DFT results

Crystal	Functional	Remark	Base-10 logarithm of the compensating charge per cubic centimeter
crystal of WS2 grown at anion share 0.1 and a temperature of 600 °C, with tantalum doping of 10^18 per cm³	VASP (PBEsol with hybrid band edges)	an upper limit	12